DFT results

When the removal of one surface atom as HfF4(g) on rearranged, fluorinated (-111) surface of monoclinic HfO2 with fluorine on it, after exchange of 0.8 oxygen atoms per square nanometer for 2 F each (A = 1.31 nm² per surface cell) is calculated with rev-vdW-DF2//r2SCAN+rVV10 (remark: not checked against measurements; a rebuilt layer, which a real surface needn't reach; an upper bound), the energy required for removal at the least strongly held site found, any ligands being taken from the surface is 2.22 eV. We ran rev-vdW-DF2//r2SCAN+rVV10 on the removal of one surface atom as SiF(g) on H-terminated Si(110) surface, one H atop each top Si atom, after F substitution of 0.8 H nm⁻² (A = 1.25 nm² per surface cell) (remark: not checked against measurements; an upper bound) and found that its energy required for removal at the least strongly held site found, any ligands being taken from the surface is 5.21 eV. We ran rev-vdW-DF2//r2SCAN+rVV10 on the removal of one surface atom as ZnCl2(g) on structurally rearranged OH-functionalized amorphous InGaZnO4 that has adsorbed 3.4 HCl molecules per square nanometer (A = 1.16 nm² per surface cell) (remark: not checked against measurements; a rebuilt layer, which a real surface needn't reach; an upper bound; one patch of a glass that a learned potential made) and found that its energy required for removal at the least strongly held site found, any ligands being taken from the surface is 2.09 eV. We ran HSE06//r2SCAN+rVV10 on the removal of one surface atom as H2O(g) on hydroxylated wz-ZnO(0001) with a bridging OH density of 5.6 nm⁻², after HCl adsorption to 7.4 nm⁻² (A = 1.08 nm² per surface cell) (remark: not checked against measurements; a rebuilt layer, which a real surface needn't reach; an upper bound; the polar slab has an unscreened field) and found that its energy required for removal at the least strongly held site found, any ligands being taken from the surface is 0.92 eV. We ran r2SCAN+rVV10 on the removal of one surface atom as CCl4(g) on Cl-substituted 4H-SiC(0001):OH (initially one OH per top-layer Si, 6.1 OH nm⁻² replaced) (A = 0.98 nm² per surface cell) (remark: not checked against measurements; an upper bound; on the hexagonally stacked one of this polytype's two terraces; the starting surface has a lower form) and found that its energy required for removal at the least strongly held site found, any ligands being taken from the surface is 14.29 eV. When the removal of one surface atom as H2O(g) on hydroxylated α-Al2O3(0001), with 15.3 bridging OH per nm², after adsorbing 1.5 HF per nm² (1.37 nm² cell) is calculated with rev-vdW-DF2//r2SCAN+rVV10 (remark: not checked against measurements; a rebuilt layer, which a real surface needn't reach; an upper bound), the energy required for removal at the least strongly held site found, any ligands being taken from the surface is 0.64 eV. We ran r2SCAN+rVV10 on the removal of one surface atom as H2O(g) on hydroxylated anatase TiO2(001) with 4.7 singly coordinated OH per nm², after adsorbing 4.7 HF per nm² (A = 1.28 nm² per surface cell) (remark: not checked against measurements; a rebuilt layer, which a real surface needn't reach; an upper bound) and found that its energy required for removal at the least strongly held site found, any ligands being taken from the surface is 0.98 eV. When the removal of one surface atom as Cu(g) on O-adsorbed Cu(100) (θ = 15.8 O/nm², initially adsorbate-free surface) (A = 1.01 nm² per surface cell) is calculated with RPBE//r2SCAN+rVV10 (remark: not checked against measurements; a rebuilt layer, which a real surface needn't reach; an upper bound; r2SCAN+rVV10's magnetism here may be an artefact), the energy required for removal at the least strongly held site found, any ligands being taken from the surface is 3.55 eV.